First-principles data

crystal & system & method & remark & result \\
\hline
SiO2 on Si(110) & Si atom (bonded to 3 O at 1.63 to 1.64 Å and 1 Si at 2.55 Å; 1.4 Å from the defect's centre; 4.5 Å into the amorphous SiO2 from the interface) at an O vacancy (charge 0; 5.5 Å into the amorphous SiO2 from the interface) in a stack & PBEsol ΔSCF on HSE06 geometries & atoms' shifts narrowly missed their lab check; one small model of the interface; the frozen core made Si's shifts 12% too large in test molecules; includes this model's interface dipole & core-level Si 2p binding-energy shift (relative to the mean line inside the Si without the defect) 3.12 eV; initial-state part of the Si 2p shift (relative to the mean line inside the Si without the defect) 1.43 eV; final-state (screening) part of the Si 2p shift (relative to the mean line inside the Si without the defect) 1.69 eV \\
SiO$_2$/4H-SiC(11$\bar{2}$0) interface & Si atom (bonded to 1 O at 1.67 Å and 3 C at 1.81 to 1.92 Å; 1.8 Å from the defect's centre; 0.8 Å into the 4H-SiC from the interface) at a C dangling bond (backed by three Si) (charge -1; 0.8 Å into the 4H-SiC from the interface) in a stack & HSE06 ΔSCF & atoms' shifts narrowly missed their lab check; one small model of the interface; the frozen core made Si's shifts 12% too large in test molecules & core-level Si 2p binding-energy shift (relative to the same atom without the defect) -1.03 eV \\
diamond cubic silicon & As$_{\mathrm{Si}}$–Al$_{\mathrm{Si}}$ pair, charge 0, atom: Si with 3 Si at 2.34 to 2.35 Å and 1 Al at 2.41 Å, 2.4 Å from the defect & PBEsol ΔSCF on r2SCAN geometries & such values missed their lab check; one k-point can split like atoms by about 0.3 eV; the frozen core may make Si's shifts 10 to 20% too large & core-level Si 2p binding-energy shift (relative to the perfect crystal) -0.48 eV \\